Formula  Space group  Case  Method  Result
cubic Pd-Ti-Tl compound Pd2TiTl  Fm-3m, No. 225  double counting: fixed, bands: r2scan, kelvin: 600  r²SCAN+DMFT at 600 K with a fixed double counting, paramagnetic  paramagnet's gap by DMFT 0.0 eV; mass enhancement by DMFT 1.21; electronic heat capacity coefficient γ by DMFT, per formula unit 8.6 mJ/(mol K²); paramagnet's largest lasting local moment along one axis by DMFT 0.24 μB; largest instantaneous local moment along one axis by DMFT 1.58 μB
triclinic sodium manganese iron oxide (NaMnFeO3)  P1, No. 1  -  r²SCAN+U  density 3.76 g/cm³
orthorhombic FeGeS2  C222, No. 21  -  r²SCAN+rVV10  largest atomic moment 3.13 μB; magnetisation 0.00 T; lead of parallel spins over the best other order -200 meV per magnetic atom
tetragonal strontium niobium molybdenum oxide (Sr2NbMoO6)  I4/m, No. 87  -  DFT-r2SCAN  formation energy -2.92 eV per atom